| compound | symmetry | system | theory | remark | mean electron effective mass [m_e] |
|---|---|---|---|---|---|
| SnTi2Ca2O8 | No. 12 | under uniaxial strain of +3% in the [001] direction | hybrid DFT (HSE06) | doubtful | 1.93 |
| Sr6AsP2At3 | C2/m | -2% uniaxial strain along [100] | DFT (r2SCAN) | doubtful | 0.45 |
| Rb2Ge2Se5 | P21/c | - | DFT (PBEsol) | - | 0.38 |
| HMnOI | No. 36 | - | DFT (r2SCAN) | - | 0.34 |
| BiTlNaCs | No. 160 | - | DFT (r2SCAN) | - | 0.34 |
| C4H8N10O8 | No. 2 | +3% biaxial (001) strain at constant perpendicular cell length | HSE06+D3(BJ) | doubtful | 5.68 |
| YSO | No. 8 | - | SCAN+rVV10 | doubtful | 1.74 |
| Y2SiWO8 | No. 82 | - | DFT (PBEsol) | - | 2.05 |
| ZrS3 | P21/m | - | GFN1-xTB (tight binding) | doubtful: it relaxed to a cell whose proportions differ from the given one's by over 8% | 0.88 |
| Tl2Ti2O7 | C2/m | - | DFT (r2SCAN) | - | 0.77 |
| Al2SSe2 | No. 109 | under uniaxial strain of -1.2% in the [110] direction | DFT (r2SCAN) | - | 0.42 |
| C34H24Te2 | C2/c | - | r2SCAN+D4 | - | 1.37 |